Computed values

carbon disulfide in Cmce, at 2 GPa by HSE12s → calculated energy gap 3.55 eV